Calculations on ReTi2B3 (#62) with DFT (r2SCAN) yield a calculated band gap of 0.00 eV. Experiment gives AlAs (zincblende, F-43m) a smallest direct gap of 3.14 eV (300 K, transmission). With hybrid DFT (HSE06), we obtain for WZ aluminum arsenide a calculated E_g^dir of 2.53 eV. Calculations on Rb3SeS2 (#150) with hybrid DFT (HSE06) yield a calculated band gap of 2.28 eV. Calculations on Zn4O2NF (#82) with DFT (r2SCAN) yield a formation energy of -1.29 eV atom⁻¹. Calculations on AlMn4Ge (#38) with DFT (r2SCAN) yield a D_calc of 6.29 g cm⁻³, a signed distance to the hull of all other phases (positive above) of 32 meV atom⁻¹, a cohesive energy of 3.58 eV atom⁻¹ and a DOS at E_F of 0.39 per eV per atom. Calculations on Cd3TeSe2 (#44) with hybrid DFT (HSE06) yield a calculated band gap of 1.35 eV. With DFT (r2SCAN), we obtain for Zn2Ag2O5 (#105) a formation energy of -0.63 eV atom⁻¹. Calculations on PdNiF4 (#4) with r2SCAN+U yield an average volume per atom of 12.1 A^3/atom. Calculations on SmCoSi2 (Cmcm) with DFT (r2SCAN) yield an average volume per atom of 16.7 A^3/atom. Calculations on Al3Pd4Sc (#166) with PBEsol+DMFT at 600 K with a fixed double counting, paramagnetic yield an energy gap from paramagnetic DMFT of 0.0 eV, an effective mass enhancement from dynamical mean-field theory of 1.01, a γ per formula unit (DMFT) of 7.1 mJ/(mol K²), a max. local √⟨m_z²⟩ (DMFT) of 0.72 μB and a DMFT long-time local moment along one axis in the paramagnetic state, maximum over sites of 0.02 μB. With DFT (r2SCAN), we obtain for Y3BaSi2 (#57) (remark: the magnetic order is undecided) a maximum local magnetic moment of 0.24 μB, a magnetization of 0.00 T, an absolute DOS spin polarization at E_F of 1 % and a min(E_non-FM) − E_FM of -15 meV per magnetic atom. With DFT (r2SCAN), we obtain for RhMn6Si (#225) a magnetic moment of 0.71 μB per atom. Calculations on TiRhS3 (#14) with r2SCAN+rVV10 yield a maximum local magnetic moment of 0.33 μB, a magnetization of 0.00 T, an absolute DOS spin polarization at E_F of 0.00 % and a min(E_non-FM) − E_FM of -7 meV per magnetic atom. With DFT (r2SCAN), we obtain for MoBaS3 (#150) an average volume per atom of 28.0 A^3/atom. Experimentally, CdGa2Se4 (I-4) has a band gap of 2.43 eV (defect chalcopyrite, 298 K). Calculations on defect chalcopyrite cadmium gallium selenide with DD-RSH-CAM with spin-orbit coupling yield a calculated band gap of 2.75 eV. Calculations on MgGeAs2 (P212121) with r2SCAN+rVV10 yield a calculated band gap of 1.04 eV. With DFT (PBEsol), we obtain for Pd2NiCa (#123) a maximum local magnetic moment of 0.56 μB, a magnetization of 0.13 T, an absolute DOS spin polarization at E_F of 60 % and a min(E_non-FM) − E_FM of 22 meV per magnetic atom. Calculations on Al2MnBeO6 (#62) with hybrid DFT (HSE06) yield an elastic modulus E at the HSE06 level of 393 GPa, a G_HSE06 of 160 GPa, a K_HSE06 of 240 GPa and a specific Young's modulus of 93.0 GPa cm³/g. Calculations on Sr2MgPbO (P4/mmm) with r2SCAN+rVV10 yield a formation energy of -1.44 eV atom⁻¹. With DFT (HSE06), we obtain for Mn2TaMoO6 (R3) (start: HSE06) a HSE06 generalized Kohn–Sham gap underlying the G₀W₀ calculation of 3.05 eV. Calculations on Os2Al2Cu3CaO12 (#201) (NSP calculation) with r2SCAN+U yield a bulk modulus of 229 GPa. With G0W0@HSE06 with spin-orbit coupling, we obtain for Ge2As2Te5 (#164) (start: HSE06) a G0W0 class margin of 0.32 eV and a signed inversion gap at the G0W0 level (negative when bands are inverted) of 0.32 eV. Calculations on ordered HfTe0.5Se0.5 (#187) with DFT (r2SCAN) yield a D_calc of 10.97 g cm⁻³, a signed distance to the hull of all other phases (positive above) of 51 meV atom⁻¹, a cohesive energy of 5.40 eV atom⁻¹ and a DOS at E_F of 0.08 per eV per atom. Calculations on W3SiN6 (#187) with DFT (r2SCAN) yield an average volume per atom of 11.2 A^3/atom. With DFT (r2SCAN), we obtain for In5CuSr (#129) a D_calc of 6.57 g cm⁻³, a signed distance to the hull of all other phases (positive above) of 80 meV atom⁻¹, a cohesive energy of 2.76 eV atom⁻¹ and a DOS at E_F of 0.40 per eV per atom. Calculations on the (01-15) surface of Ni2Pd3 (R-3m) with DFT (r2SCAN) yield an E_vac − E_F of 4.91 eV. With r2SCAN+rVV10, we obtain for Fe2SeS2 (Cc) a D_calc of 3.94 g cm⁻³, a signed distance to the hull of all other phases (positive above) of 105 meV atom⁻¹ and a cohesive energy of 4.14 eV atom⁻¹. Calculations on Cu3GdO3 (#167) with DFT (r2SCAN) yield a maximum local magnetic moment of 6.85 μB, a magnetization of 0.00 T and a min(E_non-FM) − E_FM of -3 meV per magnetic atom. With r2SCAN+U, we obtain for copper(II) oxide (#142) a calculated E_g^dir of 1.70 eV. Calculations on Ca2BiO4 (Pbam) with DFT (r2SCAN) yield an average volume per atom of 14.3 A^3/atom. Calculations on SnIn2O5 (#60) with r2SCAN+rVV10 yield a magnetic moment of 0.00 μB per atom. Calculations on Mg2MnGa2V3O19P4HF (#6) with r2SCAN+U yield a stabilisation energy of spiral magnetic order with respect to the lowest-energy collinear order of 0.0 meV per magnetic atom, a magnitude of the spin-spiral wave vector q of 0 ° per nm and an angular deviation δθ from collinearity for the nearest twisted spin pair in the magnetic spiral of 0.00 °.